First-principles data

When gamma-tellurium(IV) oxide(100) surface (6.4 Å slab) is calculated with r2SCAN+D4, the surface energy per unit area is 0.69 J m⁻².
When Cu₈In(100) surface (I4/mmm, tetragonal) (7.8 Å slab) is calculated with rev-vdW-DF2 (remark: doubtful: it includes the strain energy of another functional's geometry), the surface energy per unit area is 1.58 J m⁻².
We ran PET-OMAD-S (machine-learned potential) on a (010) slab of GeS₂ (germanium disulphide) (Fdd2, orthorhombic) (20.7 Å slab) and found that its surface energy per unit area is 0.26 J m⁻².
When IrRhPd(101̄0) surface (P3̄m1, trigonal) (9.4 Å slab) is calculated with BEEF-vdW (remark: doubtful: it includes the strain energy of another functional's geometry), the surface energy per unit area is 2.15 J m⁻².
We ran BEEF-vdW on the (110) surface of NiZnAl4 (I41/amd) (4.1 Å film) (remark: doubtful: it includes the strain energy of another functional's geometry) and found that its surface energy per unit area is 1.24 J m⁻².
When a (100) slab of CsPbBr₃ (caesium lead bromide) (Cmcm, orthorhombic) (8.9 Å slab) is calculated with DFT (LDA) (remark: doubtful: it includes the strain energy of another functional's geometry), the surface energy per unit area is 0.25 J m⁻².
We ran DFT-PBEsol on Ca₂LaCu₄Ga₂(001) surface (C2/m, monoclinic) (16.1 Å slab) and found that its surface energy per unit area is 0.87 J m⁻².
We ran WC on the (11-20) surface of La3P2S (P-3m1) (6.3 Å film) (remark: doubtful: it includes the strain energy of another functional's geometry) and found that its surface energy per unit area is 1.39 J m⁻².
When YbHg₃(101̄0) surface (P6₃/mmc, hexagonal) (11.2 Å slab) is calculated with MACE-MPA-0 (machine-learned potential), the surface energy per unit area is 0.49 J m⁻².
When YCoSb₂(100) surface (P4/nmm, tetragonal) (8.5 Å slab) is calculated with MACE-MPA-0 (machine-learned potential), the surface energy per unit area is 0.74 J m⁻².
We ran DFT-PBEsol on BaHAt(100) surface (P4/nmm, tetragonal) (9.4 Å slab) and found that its surface energy per unit area is 0.37 J m⁻².
We ran DFT-PBEsol on the (110) surface of Ti3Al7 (C2/m) (3.7 Å film) and found that its surface energy per unit area is 1.93 J m⁻².
When MgCo₄Ge₆(001) surface (I4̄2m, tetragonal) (12.9 Å slab) is calculated with vdW-DF3-opt2 (remark: doubtful: it includes the strain energy of another functional's geometry), the surface energy per unit area is 1.56 J m⁻².
When YHfSb(100) surface (P4/nmm, tetragonal) (8.5 Å slab) is calculated with DFT (LDA), the surface energy per unit area is 1.73 J m⁻².
When Lu₅Ir₂(110) surface (C2/c, monoclinic) (11.6 Å slab) is calculated with PET-MAD-S 1.6 (machine-learned potential), the surface energy per unit area is 1.43 J m⁻².
We ran r2SCAN+rVV10 on IrCoGe₄(101) surface (P4/mmm, tetragonal) (10.0 Å slab) (remark: doubtful: the cells may differ in a second way, such as a distortion that only some of them made, so their differences needn't come from the stated change) and found that its surface energy per unit area is 1.16 J m⁻².